Calculated properties

Q: What does r2SCAN give for Fe7C3 in P63mc?
A: The volumetric mass density is 7.77 g/cc, the decomposition energy (negative if stable) is 200 meV atom⁻¹, the energy of cohesion is 5.35 eV/atom and the density of states at the Fermi level is 0.46 per eV per atom.
Experiment gives Fe7C3 (P63mc) a density of 7.61 g/cm³ (hexagonal, 300 K).

Q: What does r2SCAN give for Ca3Ac2Ge4 in P21/c, monoclinic?
A: The modulus of elasticity in shear is 38 GPa and the elastic modulus is 91 GPa.